Simulation summary

compound & symmetry & case & method & remark & result \\
\hline
rock-salt SnAs & Fm-3m & - & PBEsol + SOC & - & root mean square Fermi speed 1.48 ×10⁶ m/s; coupling weighted logarithmic mean phonon energy 14 meV; coupling weighted root mean square phonon energy 15 meV; lambda times mean square phonon energy 100 meV²; phonon energy below which half of lambda lies 16 meV; highest phonon energy 20 meV \\
Mg2NbMoO6 & R3 & at 300 K & r2SCAN+U & - & frequency below which heat is carried in 100 nm grains (50%) 101 cm-1; frequency below which heat is carried in 100 nm grains (90%) 213 cm-1 \\
Sc2SbSe & Pmmn & - & r²SCAN & - & phonon energy below which half of the resistivity at 77 K lies 19 meV \\
Sr2AlSbTe5 & Cmc21 & at 300 K & r2SCAN+rVV10 & - & lattice thermal conductivity within one 100 nm grain (a) 1.4 W/(m K); lattice thermal conductivity within one 100 nm grain (b) 0.42 W/(m K); lattice thermal conductivity within one 100 nm grain (c) 0.57 W/(m K) \\
Cu2ZnSiTeSe3 & Cm & holes & HSE06 + SOC & - & Seebeck coefficient at 900 K (doping 1e+18 per cm³) 669 μV/K; Seebeck coefficient at 900 K (doping 1e+19 per cm³) 473 μV/K; Seebeck coefficient at 900 K (doping 1e+20 per cm³) 289 μV/K; Seebeck coefficient at 900 K (doping 1e+21 per cm³) 143 μV/K \\
BaYS2F & P4/mmm & holes & r2SCAN + SOC & - & highest power factor over relaxation time (with a coefficient of at least 100 microvolt per K, 300 K) 5.0 ×10¹⁰ W/(m K² s) \\
Sr2C3 & Fdd2 & mobile electrons & r2SCAN + SOC & The undoped crystal's own electrons and holes change the coefficient by 10 μV/K or more up to 10¹⁸ per cm³ at 900 K, and the second set's often at heavier doping and lower temperature too. Those values hang on the gap, and on giving electrons and holes the same relaxation time. r2SCAN usually makes a gap too narrow. HSE06 gives these bands a gap of 1.70 eV & Seebeck coefficient at 900 K (doping 1e+18 per cm³) -739 μV/K; Seebeck coefficient at 900 K (doping 1e+19 per cm³) -557 μV/K; Seebeck coefficient at 900 K (doping 1e+20 per cm³) -359 μV/K; Seebeck coefficient at 900 K (doping 1e+21 per cm³) -163 μV/K \\
Ba2Cu2ZrS5 & C2/m & mobile electrons & HSE06 + SOC & - & highest power factor over relaxation time (300 K) 5.7 ×10¹⁰ W/(m K² s); highest power factor over relaxation time (600 K) 16 ×10¹⁰ W/(m K² s); highest power factor over relaxation time (900 K) 24 ×10¹⁰ W/(m K² s) \\